## NdOs2 (P63/mmc, hexagonal)
DFT-r2SCAN results
plasma frequency: 3.86 eV
rms Fermi velocity: 3.26 ×10⁵ m/s
resistivity times mean free path: 11.6 ×10⁻¹⁶ Ω m²
lowest plasma frequency: 3.84 eV
highest plasma frequency: 3.90 eV
resistivity times mean free path along best axis: 10.8 ×10⁻¹⁶ Ω m²

## Sr2Pt4Ge3P (P-4m2, tetragonal)
DFT-r2SCAN results
plasma frequency: 4.59 eV
rms Fermi velocity: 5.95 ×10⁵ m/s
resistivity times mean free path: 14.7 ×10⁻¹⁶ Ω m²
lowest plasma frequency: 2.17 eV
highest plasma frequency: 5.41 eV
resistivity times mean free path along best axis: 10.4 ×10⁻¹⁶ Ω m²

## Pd4Pt2Ag (R-3m, rhombohedral)
DFT-r2SCAN results
plasma frequency: 6.30 eV
rms Fermi velocity: 4.11 ×10⁵ m/s
resistivity times mean free path: 6.87 ×10⁻¹⁶ Ω m²
lowest plasma frequency: 5.00 eV
highest plasma frequency: 6.85 eV
resistivity times mean free path along best axis: 5.49 ×10⁻¹⁶ Ω m²

## La6GeAs3Cl2 (C2/m, monoclinic)
r2SCAN+rVV10 results
plasma frequency: 3.49 eV
rms Fermi velocity: 5.64 ×10⁵ m/s
resistivity times mean free path: 23.6 ×10⁻¹⁶ Ω m²
lowest plasma frequency: 3.43 eV
highest plasma frequency: 3.52 eV
resistivity times mean free path along best axis: 22.6 ×10⁻¹⁶ Ω m²

## Ti3N2S (P63/mmc)
DFT-r2SCAN results
plasma frequency: 3.08 eV
rms Fermi velocity: 3.53 ×10⁵ m/s
resistivity times mean free path: 19.4 ×10⁻¹⁶ Ω m²
lowest plasma frequency: 2.87 eV
highest plasma frequency: 3.47 eV
resistivity times mean free path along best axis: 16.2 ×10⁻¹⁶ Ω m²

## La2Mg16Bi (R3m, rhombohedral)
DFT-r2SCAN results
plasma frequency: 2.45 eV
rms Fermi velocity: 3.74 ×10⁵ m/s
resistivity times mean free path: 34.7 ×10⁻¹⁶ Ω m²
lowest plasma frequency: 2.39 eV
highest plasma frequency: 2.57 eV
resistivity times mean free path along best axis: 34.5 ×10⁻¹⁶ Ω m²

## Cu3AlTe4 (P-43m, cubic)
DFT-r2SCAN results
plasma frequency: 3.77 eV
rms Fermi velocity: 4.37 ×10⁵ m/s
resistivity times mean free path: 18.0 ×10⁻¹⁶ Ω m²

## Fe2NbGe (Fm-3m)
DFT-r2SCAN results
plasma frequency: 3.70 eV
rms Fermi velocity: 4.88 ×10⁵ m/s
resistivity times mean free path: 18.4 ×10⁻¹⁶ Ω m²

## CaRh4Ga2Si (R-3m)
DFT-r2SCAN results
plasma frequency: 4.13 eV
rms Fermi velocity: 5.84 ×10⁵ m/s
resistivity times mean free path: 18.3 ×10⁻¹⁶ Ω m²
lowest plasma frequency: 3.23 eV
highest plasma frequency: 4.52 eV
resistivity times mean free path along best axis: 15.3 ×10⁻¹⁶ Ω m²

## La6CuIn2 (P-62m, hexagonal)
DFT-r2SCAN results
plasma frequency: 1.85 eV
rms Fermi velocity: 2.19 ×10⁵ m/s
resistivity times mean free path: 36.5 ×10⁻¹⁶ Ω m²
lowest plasma frequency: 1.28 eV
highest plasma frequency: 2.64 eV
resistivity times mean free path along best axis: 20.0 ×10⁻¹⁶ Ω m²

## Ba3Pd3Cu (C2/m)
DFT-r2SCAN results
plasma frequency: 2.50 eV
rms Fermi velocity: 4.57 ×10⁵ m/s
resistivity times mean free path: 39.0 ×10⁻¹⁶ Ω m²
lowest plasma frequency: 2.13 eV
highest plasma frequency: 2.98 eV
resistivity times mean free path along best axis: 29.5 ×10⁻¹⁶ Ω m²

## Ca4MgZnGa2 (R-3m)
DFT-r2SCAN results
plasma frequency: 4.11 eV
rms Fermi velocity: 6.24 ×10⁵ m/s
resistivity times mean free path: 18.7 ×10⁻¹⁶ Ω m²
lowest plasma frequency: 4.09 eV
highest plasma frequency: 4.15 eV
resistivity times mean free path along best axis: 18.1 ×10⁻¹⁶ Ω m²

## LaCuAsO (P4/nmm, tetragonal)
DFT-r2SCAN results
plasma frequency: 3.33 eV
rms Fermi velocity: 4.56 ×10⁵ m/s
resistivity times mean free path: 20.7 ×10⁻¹⁶ Ω m²
lowest plasma frequency: 0.84 eV
highest plasma frequency: 4.04 eV
resistivity times mean free path along best axis: 14.2 ×10⁻¹⁶ Ω m²

## FePdPtZn (I-4m2, tetragonal)
DFT-r2SCAN results
plasma frequency: 5.51 eV
rms Fermi velocity: 7.19 ×10⁵ m/s
resistivity times mean free path: 16.4 ×10⁻¹⁶ Ω m²
lowest plasma frequency: 4.94 eV
highest plasma frequency: 6.50 eV
resistivity times mean free path along best axis: 13.3 ×10⁻¹⁶ Ω m²

## Ba2Rh3 (Cmce, orthorhombic)
DFT-r2SCAN results
plasma frequency: 2.95 eV
rms Fermi velocity: 4.03 ×10⁵ m/s
resistivity times mean free path: 24.8 ×10⁻¹⁶ Ω m²
lowest plasma frequency: 0.98 eV
highest plasma frequency: 4.30 eV
resistivity times mean free path along best axis: 12.5 ×10⁻¹⁶ Ω m²

## Ac2IrTe (R-3m, rhombohedral)
r2SCAN+rVV10 results
plasma frequency: 3.75 eV
rms Fermi velocity: 5.66 ×10⁵ m/s
resistivity times mean free path: 20.3 ×10⁻¹⁶ Ω m²
lowest plasma frequency: 3.69 eV
highest plasma frequency: 3.87 eV
resistivity times mean free path along best axis: 17.7 ×10⁻¹⁶ Ω m²

## SrFeAl11 (C2/m, monoclinic)
DFT-r2SCAN results
plasma frequency: 4.04 eV
rms Fermi velocity: 5.30 ×10⁵ m/s
resistivity times mean free path: 18.0 ×10⁻¹⁶ Ω m²
lowest plasma frequency: 2.81 eV
highest plasma frequency: 4.59 eV
resistivity times mean free path along best axis: 14.4 ×10⁻¹⁶ Ω m²

## Mg5Ag6 (Immm)
DFT-r2SCAN results
plasma frequency: 6.73 eV
rms Fermi velocity: 10.1 ×10⁵ m/s
resistivity times mean free path: 11.6 ×10⁻¹⁶ Ω m²
lowest plasma frequency: 6.19 eV
highest plasma frequency: 7.09 eV
resistivity times mean free path along best axis: 10.6 ×10⁻¹⁶ Ω m²

## Ti3Nb3Al2 (Pmmm, orthorhombic)
DFT-r2SCAN results
plasma frequency: 3.31 eV
rms Fermi velocity: 3.07 ×10⁵ m/s
resistivity times mean free path: 14.8 ×10⁻¹⁶ Ω m²
lowest plasma frequency: 2.45 eV
highest plasma frequency: 4.11 eV
resistivity times mean free path along best axis: 9.40 ×10⁻¹⁶ Ω m²

## Y2Rh2Zn3 (C2/m, monoclinic)
DFT-r2SCAN results
plasma frequency: 3.86 eV
rms Fermi velocity: 4.81 ×10⁵ m/s
resistivity times mean free path: 16.6 ×10⁻¹⁶ Ω m²
lowest plasma frequency: 3.42 eV
highest plasma frequency: 4.49 eV
resistivity times mean free path along best axis: 13.2 ×10⁻¹⁶ Ω m²

## TiNbAl6 (P4/mmm, tetragonal)
DFT-r2SCAN results
plasma frequency: 2.78 eV
rms Fermi velocity: 4.20 ×10⁵ m/s
resistivity times mean free path: 28.3 ×10⁻¹⁶ Ω m²
lowest plasma frequency: 2.50 eV
highest plasma frequency: 2.90 eV
resistivity times mean free path along best axis: 26.3 ×10⁻¹⁶ Ω m²

## Ta2CN (P4/mmm, tetragonal)
DFT-r2SCAN results
plasma frequency: 9.39 eV
rms Fermi velocity: 10.1 ×10⁵ m/s
resistivity times mean free path: 5.73 ×10⁻¹⁶ Ω m²
lowest plasma frequency: 9.22 eV
highest plasma frequency: 9.47 eV
resistivity times mean free path along best axis: 5.73 ×10⁻¹⁶ Ω m²

## LaMg2Pd2 (I4/mmm, tetragonal)
DFT-r2SCAN results
plasma frequency: 4.75 eV
rms Fermi velocity: 6.44 ×10⁵ m/s
resistivity times mean free path: 14.9 ×10⁻¹⁶ Ω m²
lowest plasma frequency: 4.65 eV
highest plasma frequency: 4.94 eV
resistivity times mean free path along best axis: 14.4 ×10⁻¹⁶ Ω m²

## TiTaW4 (Cmmm, orthorhombic)
DFT-r2SCAN results
plasma frequency: 5.86 eV
rms Fermi velocity: 5.68 ×10⁵ m/s
resistivity times mean free path: 8.94 ×10⁻¹⁶ Ω m²
lowest plasma frequency: 4.42 eV
highest plasma frequency: 6.67 eV
resistivity times mean free path along best axis: 7.19 ×10⁻¹⁶ Ω m²

## La4SnAs2Se (P2/m)
r2SCAN+rVV10 results
plasma frequency: 1.76 eV
rms Fermi velocity: 4.45 ×10⁵ m/s
resistivity times mean free path: 73.8 ×10⁻¹⁶ Ω m²
lowest plasma frequency: 1.41 eV
highest plasma frequency: 2.02 eV
resistivity times mean free path along best axis: 54.2 ×10⁻¹⁶ Ω m²

## La4Rh2Ag (Cc, monoclinic)
DFT-r2SCAN results
plasma frequency: 1.58 eV
rms Fermi velocity: 1.77 ×10⁵ m/s
resistivity times mean free path: 38.4 ×10⁻¹⁶ Ω m²
lowest plasma frequency: 1.35 eV
highest plasma frequency: 1.87 eV
resistivity times mean free path along best axis: 29.7 ×10⁻¹⁶ Ω m²

## NiPdGaAl (P4mm, tetragonal)
DFT-r2SCAN results
plasma frequency: 7.30 eV
rms Fermi velocity: 8.82 ×10⁵ m/s
resistivity times mean free path: 8.26 ×10⁻¹⁶ Ω m²
lowest plasma frequency: 7.06 eV
highest plasma frequency: 7.42 eV
resistivity times mean free path along best axis: 8.00 ×10⁻¹⁶ Ω m²

## Ag7AuF12 (Immm, orthorhombic)
DFT-r2SCAN results
plasma frequency: 1.20 eV
rms Fermi velocity: 2.11 ×10⁵ m/s
resistivity times mean free path: 76.4 ×10⁻¹⁶ Ω m²
lowest plasma frequency: 0.66 eV
highest plasma frequency: 1.73 eV
resistivity times mean free path along best axis: 39.3 ×10⁻¹⁶ Ω m²

## ScMg3In (R3m)
DFT-r2SCAN results
plasma frequency: 4.17 eV
rms Fermi velocity: 4.68 ×10⁵ m/s
resistivity times mean free path: 14.0 ×10⁻¹⁶ Ω m²
lowest plasma frequency: 3.88 eV
highest plasma frequency: 4.71 eV
resistivity times mean free path along best axis: 10.9 ×10⁻¹⁶ Ω m²

## Mg2Pt8Sb (P4/mmm, tetragonal)
DFT-r2SCAN results
plasma frequency: 4.49 eV
rms Fermi velocity: 4.28 ×10⁵ m/s
resistivity times mean free path: 11.9 ×10⁻¹⁶ Ω m²
lowest plasma frequency: 3.86 eV
highest plasma frequency: 4.78 eV
resistivity times mean free path along best axis: 10.5 ×10⁻¹⁶ Ω m²

## SrBiOsO6 (P-31c, trigonal)
DFT-r2SCAN results
plasma frequency: 1.29 eV
rms Fermi velocity: 1.44 ×10⁵ m/s
resistivity times mean free path: 47.8 ×10⁻¹⁶ Ω m²
lowest plasma frequency: 0.55 eV
highest plasma frequency: 1.53 eV
resistivity times mean free path along best axis: 34.9 ×10⁻¹⁶ Ω m²

## MgIr3B (P-62m, hexagonal)
DFT-r2SCAN results
plasma frequency: 3.89 eV
rms Fermi velocity: 3.71 ×10⁵ m/s
resistivity times mean free path: 14.3 ×10⁻¹⁶ Ω m²
lowest plasma frequency: 2.09 eV
highest plasma frequency: 6.06 eV
resistivity times mean free path along best axis: 6.85 ×10⁻¹⁶ Ω m²